According to ωB97M-V//r2SCAN+rVV10, adsorbed RuO$_{4}$ on 4H-SiC(0001):H with every surface Si site bearing one H (coverage 1.02 per nm², intact) (remark: not checked against measurements; at best metastable, as a reacted form is lower in r2SCAN+rVV10) has an energy of adsorption, negative when adsorption is favorable of -0.30 eV.
At the optB88-vdW//rev-vdW-DF2 level, the reaction Ru(acac)3(g) + SiCl4(g) + 25/2 H2(g) → RuSi(s) + 15/2 C2H4(g) + 4 HCl(g) + 6 H2O(g) (acac: acetylacetonate) (remark: this method missed its lab check, putting depositions too far uphill) shows an E$_{elec}$(products) − E$_{elec}$(reactants) of 3.06 eV, a Δ$_{r}$G at 200 °C, p$_{i}$ = 1 bar for every gas of 0.52 eV, a Δ$_{r}$G at 300 °C, p$_{i}$ = 1 bar for every gas of -0.26 eV and a Δ$_{r}$G at 400 °C, p$_{i}$ = 1 bar for every gas of -1.00 eV.
According to r2SCAN+rVV10, zb-GaN:Dy with Dy on 16.7% of cation sites (stress-free, one quasi-random Ga40Dy8N48 cell) (remark: not checked against measurements) has an energy difference from the wurtzite phase, E − E$_{wurtzite}$ of 45.0 meV per formula unit.
According to LAK on r2SCAN geometries, a Ga atom (bonded to 4 O; 3.84 Å from the defect) at an O vacancy holding one H (charge +1; as H on metal; the missing O was bonded to 2 In and 1 Ga; nearest metals In at 2.1 Å, In at 2.2 Å, Ga at 2.9 Å, Zn at 3.8 Å and Zn at 4.1 Å) in low-density a-InGaZnO$_{4}$ model with ρ = 5.53 g·cm⁻³ (remark: such values missed their lab check; a learned potential made the glass) has a ⁷¹Ga quadrupolar coupling constant C_Q of -23.7 MHz.
At the r2SCAN+rVV10 level, Al,Ta-codoped polar orthorhombic HfO$_{2}$ (Pca2₁) with 6.25% Al and 6.25% Ta on the cation sites (stress-free, one quasi-random Hf28Al2Ta2O64 cell, uniform polarization reversal with oxygen crossing the cation planes, through Pbcm) (remark: not checked against measurements) shows a ferroelectric switching energy barrier of 157.9 meV per formula unit, an energy offset of the reversed-polarization state from the starting state, without dopant migration of 2.6 meV per formula unit and a P$_{sp}$ (half the switching charge along c) of 74.1 μC/cm2.
According to LDA on r2SCAN+rVV10 geometries, polar orthorhombic Pca2₁ HfO$_{2}$ with Si on an Hf site paired with a vacant O site at the 180° domain wall on (010) (with the tetragonal pattern reversed and the polar layers in register, which is locally Pbca, charge 0, defect at (0, 0, 0) and (0.25, -0.25, 0.25) of the non-polar parent's cell, 3-fold O site, one defect per 53 Å² of wall, wall moving with oxygen crossing the cation plane) (remark: not checked against measurements) has a barrier to the wall stepping through the defect in the more favourable direction of 0.406 eV, a ΔE‡ of the domain-wall step through the defect, harder direction of 0.844 eV, an E$_{a}$ for domain-wall motion past the defect (overall, easy direction) of 1.414 eV, a highest overall energy barrier for domain-wall motion past the defect in the harder direction of 1.468 eV and a barrier to domain-wall motion in the defect-free reference, same wall area of 0.840 eV.
According to r2SCAN+rVV10, the reaction Si-O + CH3OH → Si-OCH3 + H-O of one molecule with one Si-O bond in SiO$_{2}$ (amorphous) (at one 1.61 Å bond picked as typical, with the attacked Si bonded to 4 O, and the leaving O to 2 Si at an angle of 158° to the bond) (remark: a learned potential made the glass) has a ZPE correction to the energy of the reactant complex (relative to the isolated molecule and pristine glass) of 0.08 eV and a ZPE(products) − ZPE(free reactant molecule) − ZPE(empty glass) of 0.07 eV.
At the harmonic transition-state theory on r2SCAN+rVV10//rev-vdW-DF2 level, the reaction cyclo[C(CH3)(O)CHCHCHCH]* → (MeCp)* + O* on Ru(0001) (remark: the same calculation in rev-vdW-DF2 missed its lab check on barriers) shows a log10 of the forward rate constant in s⁻¹ at 200 °C of 11.3, a log10 of the forward rate constant in s⁻¹ at 300 °C of 11.6, a log10 of the forward rate constant in s⁻¹ at 400 °C of 11.8 and a 300 °C reverse rate constant per site at unit coverages, log10(k/s⁻¹) of -2.9.